{"compound": "3C-SiC", "space_group": "F-43m", "system": "pair made of a substitutional Al impurity at the Si site and a substitutional B impurity at the Si site, 3C polytype, charge -1, spin 1/2, about Cs symmetry, nucleus: C with 4 Si at 1.88 to 1.89 Å, 2.97 Å from the atom with the most spin, mean of 2 alike", "method": "PBEsol on HSE06 geometries", "isotropic ¹³C hyperfine coupling a [MHz]": 4.74, "axial ¹³C hyperfine coupling b (A∥ = a + 2b) [MHz]": 4.08, "net spin on the atom (in its Voronoi cell) [electrons]": 0.037}